First-principles data

When the step N₂H₄* + F* → NH₂NH* + HF* on Ru(0001) with a preadsorbed F coverage of 11.8 nm⁻² (1.02 nm² cell) is calculated with rev-vdW-DF2, the breaking N-H bond distance at the TS is 2.04 Å, the forming H-F bond distance at the TS is 0.98 Å, the magnitude of the imaginary vibrational wavenumber at the saddle point, slab kept rigid is 574 cm^-1, the total net Bader charge of the adsorbed species in the TS geometry is 0.12 e and the ZPE correction to the forward barrier is -0.10 eV. When the surface reaction N₂H₄* → NH₂NH* + H* over Ir(111) in the presence of 1.9 adsorbed acac groups per nm² (1.61 nm² cell, acac: acetylacetonate) is calculated with rev-vdW-DF2, the breaking N-H bond distance at the TS is 1.45 Å, the magnitude of the imaginary vibrational wavenumber at the saddle point, slab kept rigid is 1097 cm^-1, the total net Bader charge of the adsorbed species in the TS geometry is 0.05 e and the ZPE correction to the forward barrier is -0.20 eV. When CH₃NHCH₂CH₂N(CH₃)CH₃(a) → CH₃N(CH₃)CH₂CH₂NCH₃(a) + H(a) on the Al-terminated (101̄1) face of Ni₂Al₃ is calculated with rev-vdW-DF2, the breaking N-H bond distance at the TS is 1.49 Å, the magnitude of the imaginary vibrational wavenumber at the saddle point, slab kept rigid is 1338 cm^-1, the total net Bader charge of the adsorbed species in the TS geometry is -1.01 e and the ZPE correction to the forward barrier is -0.23 eV. We ran rev-vdW-DF2 on (CH₃)₃CNH₂(ads) → (CH₃)₃CNH(ads) + H(ads) on Mo(110) at a NH precoverage of 10.7 nm⁻² (1.12 nm² cell) and found that its breaking N-H bond distance at the TS is 1.54 Å, its magnitude of the imaginary vibrational wavenumber at the saddle point, slab kept rigid is 1107 cm^-1, its total net Bader charge of the adsorbed species in the TS geometry is -0.49 e and its ZPE correction to the forward barrier is -0.21 eV.